Calculated properties

Task: estimate the hybrid DFT (HSE06) result for TiMo3Si2C6 (P3m1) (+0.75% uniaxial strain along [0001]).
Answer: calculated band gap 0.00 eV

Task: estimate the DD-PBE0 result for Cs$_{2}$SrCdCl$_{6}$ (#225) (+0.8% equibiaxial strain in (110)).
Answer: calculated band gap 7.36 eV

Q: What does DFT-PBEsol give for La2AlPb (Amm2)?
A: The calculated band gap is 0.00 eV.

Task: estimate the vdW-DF3-opt1 result for GaAl2PAs2 (I-4m2) (+2% uniaxial strain along [001]).
Answer: calculated band gap 1.35 eV

Q: What does hybrid DFT (HSE06) give for Pd$_{2}$Ag$_{2}$Al (#69)?
A: The calculated band gap is 0.00 eV.

Task: estimate the hybrid DFT (HSE06) result for Ta$_{2}$VMo$_{3}$ (#123).
Answer: calculated band gap 0.00 eV

Task: estimate the DFT (r2SCAN) result for Sc$_{2}$HfN$_{3}$ (#139).
Answer: calculated band gap 0.00 eV

Q: What does hybrid DFT (HSE06) give for LuScB$_{2}$O$_{6}$ (#148) (constrained to the LuAlB$_{2}$O$_{6}$ lattice)?
A: The calculated band gap is 7.03 eV.